First-principles data

rev-vdW-DF2 gives CHOH(ads) on Mo(110) (remark: some starts fell apart, so it may be short-lived) a shortest adsorbate-to-substrate C–Mo bond distance of 2.11 Å, a shortest adsorbate-to-substrate H–Mo bond distance of 2.05 Å, a shortest adsorbate-to-substrate O–Mo bond distance of 2.28 Å, an adsorbate C–H bond length of 1.16 Å, an adsorbate C–O bond length of 1.45 Å and an adsorbate O–H bond length of 0.98 Å. rev-vdW-DF2 predicts that CH3C(CH)CH3 adsorbed on Mo/N-terminated β-Mo2N(001) (remark: some starts fell apart, so it may be short-lived) has a shortest adsorbate-to-substrate C–Mo bond distance of 2.19 Å, a shortest adsorbate-to-substrate H–Mo bond distance of 1.93 Å, an adsorbate C–H bond length of 1.20 Å and a longest C-C bond length in the adsorbate of 1.52 Å. rev-vdW-DF2 gives COH adsorbed on the (110) facet of Mo5Si3 with Si as the terminating layer a shortest adsorbate-to-substrate C–Mo bond distance of 2.03 Å, an adsorbate C–O bond length of 1.32 Å and an adsorbate O–H bond length of 0.98 Å.